{"formula": "CH2 adsorption complex on fully NH-terminated TiN(111), the NH sitting in the following N layer positions", "case": "coverage 1.08 per nm², reacted: CH3 (with H from the surface, on N)", "xc": "rev-vdW-DF2", "remark": "not checked against measurements; an idealized termination; other products may be lower", "reactive adsorption energy from the gas (negative if exothermic) [eV]": -4.45}
{"formula": "Si2H6 adsorbed at the bare (0001) face of α-Al2O3", "case": "coverage 0.73 per nm², reacted: split into Si2H5 (on O) and H (on Al), 1 Si-H bond opened", "xc": "RPBE-D3//r²SCAN+rVV10", "remark": "not checked against measurements; other products may be lower", "reactive adsorption energy from the gas (negative if exothermic) [eV]": -1.25}
{"formula": "adsorbed CF on amorphous HfO2 at an OH coverage of 6.7 groups per nm²", "case": "coverage 0.84 per nm², reacted: split into CO (with O from the surface, on Hf) and F (on Hf), 1 C-F bond opened", "xc": "ωB97M-V//r²SCAN+rVV10", "remark": "not checked against measurements; one small patch, and a learned potential made the glass; other products may be lower", "reactive adsorption energy from the gas (negative if exothermic) [eV]": -2.90}
{"formula": "EtSH adsorbed on hydroxylated bixbyite Y2O3(111), with 3.1 bridging OH per nm²", "case": "coverage 0.52 per nm², reacted: split into C2H5S (on Y) and H (on O), 1 S-H bond opened", "xc": "ωB97M-V//r²SCAN+rVV10", "remark": "not checked against measurements; other products may be lower", "reactive adsorption energy from the gas (negative if exothermic) [eV]": -2.07}
{"formula": "acetic acid adsorbed on bare wurtzite ZnO(10-10)", "case": "coverage 0.75 per nm², reacted: split into C2H3O2 (on Zn) and H (on O), 1 O-H bond opened", "xc": "HSE06-D3//r²SCAN+rVV10", "remark": "not checked against measurements", "reactive adsorption energy from the gas (negative if exothermic) [eV]": -2.34}
{"formula": "SiCl4 adsorbed on AlN(0001) with 3/4 ML F (three F per four top Al atoms)", "case": "coverage 1.00 per nm², reacted: split into SiCl3 (on F) and Cl (on Al), 1 Si-Cl bond opened", "xc": "r²SCAN+rVV10", "remark": "not checked against measurements; the slab has an unscreened polarization field; other products may be lower", "reactive adsorption energy from the gas (negative if exothermic) [eV]": -1.70}
{"formula": "Si2Cl6 on dried a-SiO2, free OH density 1.4 × 10¹⁴ cm⁻², with strained, exposed Si", "case": "coverage 0.69 per nm², reacted: split into Si2Cl5 (on O) and Cl (on Si), 1 Si-Cl bond opened", "xc": "r²SCAN+rVV10", "remark": "this method missed its lab check; one small patch, and a learned potential made the glass; the surface is metastable, as it has a lower form; other products may be lower", "reactive adsorption energy from the gas (negative if exothermic) [eV]": -3.28}
{"formula": "SiH2Cl2 adsorbed on chlorinated rutile TiO2(110) with 2.6 terminal and 2.6 bridging Cl per nm²", "case": "coverage 0.87 per nm², reacted: split into SiHCl2 (on O) and H (on Cl), 1 Si-H bond opened", "xc": "r²SCAN+rVV10", "remark": "not checked against measurements; depends on the slab's thickness; other products may be lower", "reactive adsorption energy from the gas (negative if exothermic) [eV]": -0.81}
{"formula": "CF2 on clean NiAl(110)", "case": "coverage 1.08 per nm², reacted: split into CF (on Al and Ni) and F (on Al), 1 C-F bond opened", "xc": "rev-vdW-DF2", "remark": "the same calculation in r2SCAN+rVV10 missed its lab check; other products may be lower", "reactive adsorption energy from the gas (negative if exothermic) [eV]": -3.30}
{"formula": "GaCl3/H/Si0.5Ge0.5(100)-(2×1) with 1 ML H, i.e. one H per surface dimer atom", "case": "coverage 0.82 per nm², reacted: its Ga on 1 Ge, 1 of its Cl on 1 Si, inserted into a surface bond, and in the surface 1 Ge-Si bond opened", "xc": "rev-vdW-DF2//r²SCAN+rVV10", "remark": "not checked against measurements; one random arrangement of the alloy; counts from the monomer, though the vapour can be largely dimers; other products may be lower", "reactive adsorption energy from the gas (negative if exothermic) [eV]": -0.88}
{"formula": "HF on clean GaN(10-10)", "case": "coverage 1.01 per nm², reacted: split into F (on Ga) and H (on N), 1 F-H bond opened", "xc": "rev-vdW-DF2//r²SCAN+rVV10", "remark": "not checked against measurements", "reactive adsorption energy from the gas (negative if exothermic) [eV]": -2.54}
{"formula": "H2O adsorbate on a bare β-Si3N4(0001) slab", "case": "coverage 0.67 per nm², reacted: split into OH (on Si) and H (on N), 1 O-H bond opened", "xc": "rev-vdW-DF2//r²SCAN+rVV10", "remark": "not checked against measurements; the surface is metastable, as it has a lower form; other products may be lower", "reactive adsorption energy from the gas (negative if exothermic) [eV]": -3.82}
{"formula": "WOCl4 on the 0.25 ML hcp-O (2×2) precovered Ru(0001) surface", "case": "coverage 0.99 per nm², reacted: split into WOCl3 (on O and Ru) and Cl (on Ru), 1 W-Cl bond opened", "xc": "rev-vdW-DF2", "remark": "not checked against measurements; other products may be lower", "reactive adsorption energy from the gas (negative if exothermic) [eV]": -3.13}
{"formula": "XeF2 on the bare (110) surface of rutile SnO2", "case": "coverage 0.78 per nm², reacted: split into XeF (on O) and F (on Sn), 1 Xe-F bond opened", "xc": "r²SCAN+rVV10", "remark": "not checked against measurements; depends on the slab's thickness; other products may be lower", "reactive adsorption energy from the gas (negative if exothermic) [eV]": -2.24}
{"formula": "Sn(NMe2)4 adsorbed on bare Ge(100), with buckled dimers (p(2×2))", "case": "coverage 0.78 per nm², reacted: split into SnC6H18N3 (on Ge) and C2H6N (on Ge), 1 Sn-N bond opened", "xc": "ωB97M-V//r²SCAN+rVV10", "remark": "the same calculation in r2SCAN+rVV10 missed its lab check; other products may be lower", "reactive adsorption energy from the gas (negative if exothermic) [eV]": -4.68}
{"formula": "ZnMe2 adsorbed on bare Mo(110)", "case": "coverage 0.89 per nm², reacted: split into ZnCH3 (on Mo) and CH3 (on Mo), 1 Zn-C bond opened", "xc": "r²SCAN+rVV10", "remark": "this method missed its lab check; other products may be lower", "reactive adsorption energy from the gas (negative if exothermic) [eV]": -2.53}